Simulation summary

According to HSE06, the (110) Pb4SnSeTe4 surface (space group I4mm) (9.5 Å film) has a mean distance to the nearest neighbour of 3.011 Å, a distance between the film's outermost nuclei of 6.461 Å and a shortest distance between two atoms of 2.707 Å. At the r²SCAN+rVV10 level, Ti3Mo2Co (space group P4/mmm) shows a density of states within about 0.4 eV of the Fermi level of 1.018 states/eV per atom, a spin polarisation near the Fermi level of 3.24 % and a largest spin moment on one atom of 1.224 μB.